Simulation summary

compound	symmetry	case	method	formation energy [eV]
Pb7S5SeTe	Cm	neutral Pb vacancy (site 4 of 7), 42-atom cell, from the pure elements	r²SCAN+rVV10	2.5